{"formula": "Y5AgSe8", "sg": "No. 82", "case": "shear strain of +1.12% between the [001] and [100] directions", "xc": "HSE06 hybrid DFT", "onset of the high-absorption region (α ≥ 10/μm) [eV]": 2.977, "reflectance at 589 nm [%]": 26.76, "index of refraction at 589 nm": 3.144, "optical extinction coefficient at a wavelength of 589 nm": 0.000, "index of refraction at 193 nm": 1.954, "optical extinction coefficient at a wavelength of 193 nm": 2.000}
{"formula": "Al4As3Sb", "sg": "P-4m2", "xc": "GGA-PBEsol", "onset of the high-absorption region (α ≥ 10/μm) [eV]": 2.376, "reflectance at 589 nm [%]": 35.95, "index of refraction at 589 nm": 3.977, "optical extinction coefficient at a wavelength of 589 nm": 0.258, "index of refraction at 193 nm": 1.022, "optical extinction coefficient at a wavelength of 193 nm": 2.472}
{"formula": "InLuGe2O7", "sg": "C2/m", "case": "on the lattice of InScGe2O7", "xc": "GGA-PBEsol", "remark": "doubtful: a control may not isolate what it is meant to, or may not be quite as described", "onset of the high-absorption region (α ≥ 10/μm) [eV]": 4.474}
{"formula": "CsClF6", "sg": "No. 148", "xc": "DD-r²SCANH", "onset of the high-absorption region (α ≥ 10/μm) [eV]": 6.949, "reflectance at 589 nm [%]": 5.837, "index of refraction at 589 nm": 1.637, "optical extinction coefficient at a wavelength of 589 nm": 0.000, "index of refraction at 193 nm": 2.148, "optical extinction coefficient at a wavelength of 193 nm": 0.000}
{"formula": "Rb2NaCoH6", "sg": "No. 164", "case": "shear strain of +1.2% between the [0001] and [1-100] directions", "xc": "r2SCAN meta-GGA", "onset of the high-absorption region (α ≥ 10/μm) [eV]": 4.309, "reflectance at 589 nm [%]": 8.333, "index of refraction at 589 nm": 1.812, "optical extinction coefficient at a wavelength of 589 nm": 0.000, "index of refraction at 193 nm": 1.228, "optical extinction coefficient at a wavelength of 193 nm": 0.605}
{"formula": "Ba2In2O5", "sg": "P21/c", "xc": "r2SCAN meta-GGA", "onset of the high-absorption region (α ≥ 10/μm) [eV]": 3.437, "reflectance at 589 nm [%]": 9.835, "index of refraction at 589 nm": 1.914, "optical extinction coefficient at a wavelength of 589 nm": 0.000, "index of refraction at 193 nm": 1.955, "optical extinction coefficient at a wavelength of 193 nm": 0.664}
{"formula": "Ba5As2OSe", "sg": "P4/mmm", "xc": "HSE06 hybrid DFT", "onset of the high-absorption region (α ≥ 10/μm) [eV]": 2.145, "reflectance at 589 nm [%]": 27.45, "index of refraction at 589 nm": 3.143, "optical extinction coefficient at a wavelength of 589 nm": 0.405, "index of refraction at 193 nm": 1.527, "optical extinction coefficient at a wavelength of 193 nm": 1.393}
{"formula": "Li2Ge2S3", "sg": "No. 12", "xc": "r2SCAN meta-GGA", "onset of the high-absorption region (α ≥ 10/μm) [eV]": 1.960, "reflectance at 589 nm [%]": 36.99, "index of refraction at 589 nm": 3.933, "optical extinction coefficient at a wavelength of 589 nm": 0.797, "index of refraction at 193 nm": 1.666, "optical extinction coefficient at a wavelength of 193 nm": 1.663}
{"formula": "K2MgCl2I2", "sg": "No. 139", "case": "at 2 GPa", "xc": "r2SCAN meta-GGA", "onset of the high-absorption region (α ≥ 10/μm) [eV]": 5.863, "reflectance at 589 nm [%]": 9.093, "index of refraction at 589 nm": 1.863, "optical extinction coefficient at a wavelength of 589 nm": 0.000, "index of refraction at 193 nm": 2.782, "optical extinction coefficient at a wavelength of 193 nm": 0.381}
{"formula": "Cu2CdSiS4", "sg": "No. 31", "case": "at 2.5 GPa", "xc": "HSE06 hybrid DFT", "onset of the high-absorption region (α ≥ 10/μm) [eV]": 4.058, "reflectance at 589 nm [%]": 18.33, "index of refraction at 589 nm": 2.497, "optical extinction coefficient at a wavelength of 589 nm": 0.000, "index of refraction at 193 nm": 2.615, "optical extinction coefficient at a wavelength of 193 nm": 1.439}
{"formula": "LiP3O8", "sg": "No. 12", "xc": "SCAN+rVV10", "remark": "doubtful: it relaxed to a cell whose proportions differ from the given one's by over 8%", "onset of the high-absorption region (α ≥ 10/μm) [eV]": 7.224, "reflectance at 589 nm [%]": 6.353, "index of refraction at 589 nm": 1.674, "optical extinction coefficient at a wavelength of 589 nm": 0.000, "index of refraction at 193 nm": 1.902, "optical extinction coefficient at a wavelength of 193 nm": 0.065}
{"formula": "Zn4SSeTe2", "sg": "I-42m", "xc": "HSE06 hybrid DFT", "onset of the high-absorption region (α ≥ 10/μm) [eV]": 3.421, "reflectance at 589 nm [%]": 24.23, "index of refraction at 589 nm": 2.936, "optical extinction coefficient at a wavelength of 589 nm": 0.093, "index of refraction at 193 nm": 2.322, "optical extinction coefficient at a wavelength of 193 nm": 2.530}